Calculated properties

In7Ga2Bi2 in C2/m by DFT (r2SCAN) -> width of hyperbolic range 0.00 eV, mean interband ε2 from 800 to 2500 nm 96
ScMg2Cu in I4/mmm by DFT (r2SCAN) -> width of hyperbolic range 0.00 eV, mean interband ε2 from 800 to 2500 nm 31
Cu3Zn2Ga8 in P2/m by DFT (r2SCAN) -> width of hyperbolic range 0.00 eV, mean interband ε2 from 800 to 2500 nm 76
Ag4AuZn8 in Pmm2 by DFT (r2SCAN) -> width of hyperbolic range 0.00 eV, mean interband ε2 from 800 to 2500 nm 53
ZrTi4Ni2 in Cmmm by DFT (r2SCAN) -> width of hyperbolic range 0.00 eV, mean interband ε2 from 800 to 2500 nm 41
CaLaSe2 in I41/amd by r2SCAN+rVV10 -> width of hyperbolic range 0.00 eV, mean interband ε2 from 800 to 2500 nm 4.6
Ba2NiIrSi2 in P-4m2 by r2SCAN+rVV10 -> width of hyperbolic range 0.00 eV, mean interband ε2 from 800 to 2500 nm 24
Mg2Ni3Al in P63/mmc by DFT (r2SCAN) -> width of hyperbolic range 0.00 eV, mean interband ε2 from 800 to 2500 nm 40
V5Mo3 in P4/mmm by DFT (r2SCAN) -> width of hyperbolic range 0.00 eV, mean interband ε2 from 800 to 2500 nm 42
SrLa3Ge8 in P-4m2 by DFT (r2SCAN) -> width of hyperbolic range 0.00 eV, mean interband ε2 from 800 to 2500 nm 43
Mg2ZnInGa in P21/m by DFT (r2SCAN) -> width of hyperbolic range 0.00 eV, mean interband ε2 from 800 to 2500 nm 61
Ir2ZnSn in I4/mmm by DFT (r2SCAN) -> width of hyperbolic range 0.00 eV, mean interband ε2 from 800 to 2500 nm 14